First-principles data

DFT-r2SCAN gives an O atom (bonded to 1 Ga and 2 Zn; to 1 In, 1 Ga and 1 Zn without the defect; 2.75 Å from the defect) at an O vacancy holding one H (charge -1; as H on metal; the missing O was bonded to 2 In and 2 Zn; nearest metals Zn at 1.8 Å, In at 1.9 Å, In at 1.9 Å, Zn at 2.5 Å and Zn at 3.1 Å) in amorphous phase of In-Ga-Zn-O with 5:1:6 cation stoichiometry (remark: such values missed their lab check; a learned potential made the glass; the structure isn't a minimum in HSE06; metals trap two of the electrons, and in HSE06 such forms are almost never as stable as charge +1) an electric quadrupole coupling constant C_Q of the O-17 nucleus of 2.47 MHz and an EFG tensor asymmetry of 0.67.
HSE06 on r2SCAN geometries predicts that an O atom (bonded to 2 In and 1 Ga at 1.84 to 2.21 Å) in non-crystalline In-Ga oxide of metal composition In:Ga = 3:1 (defect-free, quenched sample 5) (remark: such values missed their lab check; a learned potential made the glass) has an electric quadrupole coupling constant C_Q of the O-17 nucleus of 4.28 MHz.
HSE06 on r2SCAN geometries gives an O atom (bonded to 2 In and 2 Zn; 3.20 Å from the defect) at an O vacancy (charge +2; the missing O was bonded to 2 In and 1 Zn; nearest metals In at 2.1 Å, Zn at 2.2 Å, In at 2.3 Å, Zn at 2.6 Å and Zn at 3.2 Å) in amorphous In-Zn oxide (In:Zn = 1:2) (remark: such values missed their lab check; a learned potential made the glass) an electric quadrupole coupling constant C_Q of the O-17 nucleus of -4.42 MHz.
LAK on r2SCAN geometries predicts that an O atom (of a hydroxyl; neighbours Ga at 1.92 Å (which has 4 O), In at 2.17 Å (6 O), In at 2.46 Å (6 O); H at 0.998 Å; 1.0 Å from the defect) at interstitial H (charge +1; as a hydroxyl; nearest metals Ga at 2.5 Å, In at 2.6 Å, Ga at 2.6 Å, In at 2.7 Å and In at 2.8 Å) in amorphous phase of In-Ga-Zn-O with 3:2:1 cation stoichiometry (remark: such values missed their lab check; a learned potential made the glass) has an electric quadrupole coupling constant C_Q of the O-17 nucleus of -4.68 MHz and an EFG tensor asymmetry of 0.38.
DFT-r2SCAN predicts that an O atom (bonded to 2 In and 2 Ga; to 1 In, 2 Ga and 1 Zn without the defect; 3.00 Å from the defect) at an O vacancy (charge 0; the missing O was bonded to 1 In and 2 Ga; nearest metals In at 1.2 Å, Ga at 1.6 Å, Ga at 3.2 Å, Ga at 3.3 Å and Ga at 3.4 Å) in amorphous In-Ga-Zn oxide (In:Ga:Zn = 1:4:1) (remark: such values missed their lab check; a learned potential made the glass; includes a lasting rearrangement of the glass) has an electric quadrupole coupling constant C_Q of the O-17 nucleus of -4.65 MHz and an EFG tensor asymmetry of 0.83.
LAK on r2SCAN geometries predicts that an O atom (neighbours Ga at 1.83 Å (which has 4 O), Ga at 1.90 Å (3 O), Zn at 2.09 Å (4 O); 2.79 Å from the defect) at interstitial H (charge -1; as H on metal; nearest metals Ga at 1.6 Å, Ga at 2.7 Å, Zn at 3.0 Å, Zn at 3.0 Å and Ga at 3.1 Å) in non-crystalline Ga-Zn oxide of metal composition Ga:Zn = 2:1 (remark: such values missed their lab check; a learned potential made the glass; usually not the lowest form at this charge) has an electric quadrupole coupling constant C_Q of the O-17 nucleus of 5.01 MHz and an EFG tensor asymmetry of 0.75.
HSE06 on r2SCAN geometries gives an O atom (neighbours Zn at 1.96 Å (which has 4 O), In at 2.28 Å (5 O), In at 2.30 Å (6 O), In at 2.31 Å (3 O); 3.04 Å from the defect) at an O vacancy with one H 3.0 Å away (charge -1; as H on metal; the missing O was bonded to 2 In and 1 Zn; the metals nearest to the vacant site are In at 1.4 Å, In at 2.4 Å, Zn at 2.6 Å, Ga at 3.1 Å and In at 3.7 Å) in low-density a-InGaZnO4 (ρ = 4.75 g/cm³) (remark: such values missed their lab check; a learned potential made the glass; metals trap two of the electrons, and in HSE06 such forms are almost never as stable as charge +1; the sign means little, as η is near 1) an electric quadrupole coupling constant C_Q of the O-17 nucleus of -2.08 MHz and an EFG tensor asymmetry of 0.90.
HSE06 on r2SCAN geometries gives an O atom (bonded to 1 In and 2 Ga at 1.84 to 2.25 Å) in amorphous In-Ga oxide (In:Ga = 2:1) (defect-free, quenched sample 4) (remark: such values missed their lab check; a learned potential made the glass) an electric quadrupole coupling constant C_Q of the O-17 nucleus of 4.89 MHz.
DFT-r2SCAN predicts that an O atom (bonded to 4 In; 3.30 Å from the defect) at an O vacancy with one H 2.1 Å away (charge -1; as H on metal; the missing O was bonded to 3 In; the metals nearest to the vacant site are In at 1.7 Å, In at 1.8 Å, In at 2.2 Å, In at 3.6 Å and In at 3.9 Å) in non-crystalline In-Zn oxide of metal composition In:Zn = 5:1 (remark: such values missed their lab check; a learned potential made the glass; the structure isn't a minimum in HSE06; metals trap two of the electrons, and in HSE06 such forms are almost never as stable as charge +1) has an electric quadrupole coupling constant C_Q of the O-17 nucleus of 2.90 MHz and an EFG tensor asymmetry of 0.73.
LAK on r2SCAN geometries predicts that an O atom (neighbours In at 2.11 Å (which has 5 O), In at 2.16 Å (5 O), In at 2.19 Å (6 O), In at 2.31 Å (6 O); 2.42 Å from the defect) at an O vacancy (charge 0; the missing O was bonded to 4 In; nearest metals In at 2.0 Å, In at 2.0 Å, In at 2.5 Å, In at 2.6 Å and In at 3.3 Å) in amorphous In-Zn oxide (In:Zn = 2:1) (remark: such values missed their lab check; a learned potential made the glass; it may ionize in a larger cell; includes a lasting rearrangement of the glass; the sign means little, as η is near 1) has an electric quadrupole coupling constant C_Q of the O-17 nucleus of -2.40 MHz and an EFG tensor asymmetry of 0.94.
HSE06 on r2SCAN geometries predicts that an O atom (bonded to 2 Ga and 1 Zn; 3.88 Å from the defect) at interstitial H (charge -1; as a hydroxyl; nearest metals Ga at 2.3 Å, In at 2.7 Å, In at 2.8 Å, In at 3.1 Å and Ga at 3.2 Å) in amorphous phase of In-Ga-Zn-O with 2:3:1 cation stoichiometry (remark: such values missed their lab check; a learned potential made the glass; it may ionize in a larger cell; metals trap two of the electrons, and in HSE06 such forms are almost never as stable as charge +1) has an electric quadrupole coupling constant C_Q of the O-17 nucleus of 5.48 MHz.
DFT-r2SCAN predicts that an O atom (bonded to 2 Ga and 2 Zn; 3.65 Å from the defect) at an O vacancy holding one H (charge +1; as H on metal; the missing O was bonded to 1 In, 1 Ga and 1 Zn; nearest metals Ga at 1.8 Å, Zn at 2.3 Å, In at 2.6 Å, Ga at 3.2 Å and Zn at 3.3 Å) in amorphous phase of In-Ga-Zn-O with 1:2:1 cation stoichiometry (remark: such values missed their lab check; a learned potential made the glass) has an electric quadrupole coupling constant C_Q of the O-17 nucleus of -2.08 MHz and an EFG tensor asymmetry of 0.83.